Simulation summary

| Formula | Space group | System | Functional | Result |
|---|---|---|---|---|
| rhombohedral lanthanum aluminium oxide | - | La vacancy complexed with interstitial H, charge -2, C2 symmetry, local vibrational mode: the 2nd highest of 2, a bend or wag of H across its bond to O | r²SCAN | fraction of the mode's kinetic energy localized on the defect's H atom 0.88; fractional contribution to the kinetic energy of the mode from one oxygen atom located 0.97 Å from the defect hydrogen 0.07; angle of the mode eigenvector to the crystallographic c axis at the defect's hydrogen atom 55 deg |
| wurtzite gallium mononitride | #186 | Be-for-Ga substitution complexed with a P-for-N substitution, charge +1, C1 symmetry, local vibrational mode: the 3rd highest of 8, mainly a stretch of P-Be, in a phonon gap | r²SCAN | fraction of the mode's kinetic energy localized on the defect's Be atom 0.27; fractional contribution to the kinetic energy of the mode from one nitrogen atom located 1.73 Å from the defect beryllium 0.26; fraction of the mode's kinetic energy on a nearby N atom 0.14; kinetic energy fraction of the mode localized on a P neighbor at 2.14 Å from the defect Be 0.12; angle of the mode eigenvector to the crystallographic c axis at the defect's beryllium atom 82 deg |